CsGeI2Br (Pmmm), -1.6% biaxial strain in the (001) plane / GGA-PBEsol / strain energy: 3.007 meV/atom / mean in-plane normal stress in the tension-positive convention: -0.782 GPa
SnGe13 (Cm) / SevenNet-l3i5 (machine-learned potential) (remark: without LO-TO splitting) / maximum zone-center phonon frequency (no LO-TO splitting): 227 cm-1
Ni5Se8 (C2/m) / PET-OMat-S (machine-learned potential) / cell volume per atom: 17.6 Å3/atom
NdRh3C (Pm-3m), -1.5% biaxial strain in the (001) plane / GGA-PBEsol (remark: doubtful) / DOS within ~0.2 eV of EF: 0.171 states/eV per atom
NiAs-type TiSb (P63/mmc), +3% uniaxial strain along [0001], other dimensions held / GGA-PBEsol / ⟨dNN⟩: 2.800 angstrom / shortest Sb–X distance (X in the first shell): 2.800 angstrom / maximum first-shell Sb–neighbour separation r_max: 2.800 angstrom
LaGaAs (I-4m2), -1% biaxial strain in the (100) plane / PBE+D3(BJ) / DOS within ~0.2 eV of EF: 0.289 states/eV per atom / strain energy: 0.955 meV/atom / mean in-plane normal stress in the tension-positive convention: -0.810 GPa
NbSnSe2Te2 (P2/m) / rev-vdW-DF2 / cell volume per atom: 28.6 Å3/atom
Pr6Ni3Sn14 (Pmm2) / GGA-PBE / cell volume per atom: 25.4 Å3/atom
MoSSe (P-6m2), -2.4% uniaxial strain along [1-100], other dimensions held / SCAN / calculated minimum direct band gap: 1.045 eV
Na3Hg (Fm-3m) / SCAN / DOS within ~0.2 eV of EF: 0.429 states/eV per atom / mean carrier speed at the Fermi energy: 7.842 10⁵ m/s
K2ZrWO6 (P4/mmm), -2.4% biaxial strain in the (100) plane / PET-MAD-S 1.6 (machine-learned potential) / strain energy: 18.63 meV/atom / mean in-plane normal stress in the tension-positive convention: -9.898 GPa
MgZnSSe (P3m1) / CHGNet 0.3.0+D3(BJ) (machine-learned potential) / elastic stiffness coefficient c44: 6.84 GPa / Poisson's ratio (Voigt–Reuss–Hill average): 0.414 / longitudinal wave velocity of the polycrystalline aggregate: 4.360 km/s / transverse wave speed cT in a polycrystalline solid: 1.668 km/s / Debye characteristic temperature from elastic data: 199.4 K
δ-NbN / SCAN / DOS within ~0.2 eV of EF: 0.452 states/eV per atom / mean carrier speed at the Fermi energy: 8.702 10⁵ m/s
HfTiIr2Si4 (Pm), +1% biaxial strain in the (001) plane / GGA-PBEsol / a: 4.734 angstrom / b: 3.904 angstrom / cell length c: 6.330 angstrom / theoretical density: 10.27 g/cm^3 / ⟨dNN⟩: 2.434 angstrom / shortest Si–X distance (X in the first shell): 2.406 angstrom
NbW2S6, atomically thin sheet, -2.4% uniaxial strain along a shortest lattice vector / DFT-LDA / DOS within ~0.2 eV of EF: 0.423 states/eV per atom / strain energy: 8.078 meV/atom / σ2D (uniaxial, tensile positive): -3.463 N/m
TiO2 (Fd-3m), +2.4% biaxial strain in the (001) plane / GGA-PBEsol / static dielectric constant ε0: 7.4; vs measured: unstrained TiO2 (rutile, P42/mnm): static permittivity = 100 (298 K)